DFT results

We ran DFT (PBEsol) on Mn_2/TiN(111)-Ti (clean surface, Ti-terminated) (lowest-energy flat-lying configuration) (remark: the slab's magnetism may be an artefact) and found that its shortest Mn-Mn distance within the cluster is 2.33 Å, its shortest distance to a surface Ti atom is 2.36 Å, its net Bader charge on the cluster is -1.04 e, its net Hirshfeld spin moment on the cluster is 5.8 μB and its adhesion energy against the free cluster frozen in this shape (positive if bound) is 6.36 eV.
We ran r2SCAN+rVV10 on manganese cluster containing 5 atoms, supported on copper(111) (most stable isomer not lying flat on the surface) and found that its shortest Mn-Mn distance within the cluster is 2.63 Å, its shortest distance to a surface Cu atom is 2.46 Å, its net Bader charge on the cluster is 1.57 e, its net Hirshfeld spin moment on the cluster is 4.7 μB and its adhesion energy against the free cluster frozen in this shape (positive if bound) is 8.41 eV.
When manganese cluster containing 3 atoms, supported on tungsten(110) (lowest-energy flat-lying configuration) is calculated with r2SCAN+rVV10 (remark: its magnetic state differs between methods), the shortest Mn-Mn distance within the cluster is 2.83 Å, the shortest distance to a surface W atom is 2.58 Å, the net Bader charge on the cluster is 0.70 e, the net Hirshfeld spin moment on the cluster is 12.8 μB and the adhesion energy against the free cluster frozen in this shape (positive if bound) is 9.15 eV.
When manganese cluster (n = 6) on a bare GaN(10$\bar{1}$0) substrate (most stable isomer not lying flat on the surface) is calculated with r2SCAN+rVV10, the shortest Mn-Mn distance within the cluster is 2.65 Å, the shortest distance to a surface N atom is 2.03 Å, the net Bader charge on the cluster is 2.98 e, the net Hirshfeld spin moment on the cluster is 9.6 μB and the adhesion energy against the free cluster frozen in this shape (positive if bound) is 10.74 eV.
We ran r2SCAN+rVV10 on a 4-atom Mn cluster on α-cristobalite SiO2(101) with 4.9 single silanols per nm² (lowest flat-lying form) (remark: its magnetic state differs between methods) and found that its shortest Mn-Mn distance within the cluster is 2.60 Å, its shortest distance to a surface O atom is 2.28 Å, its net Bader charge on the cluster is 0.24 e, its net Hirshfeld spin moment on the cluster is 19.7 μB and its adhesion energy against the free cluster frozen in this shape (positive if bound) is 1.00 eV.
When a 2-atom Mn cluster on graphene (lowest flat-lying form) is calculated with r2SCAN+rVV10, the shortest Mn-Mn distance within the cluster is 2.84 Å, the shortest distance to a surface C atom is 2.53 Å, the net Bader charge on the cluster is 0.76 e, the net Hirshfeld spin moment on the cluster is 10.5 μB and the adhesion energy against the free cluster frozen in this shape (positive if bound) is 1.09 eV.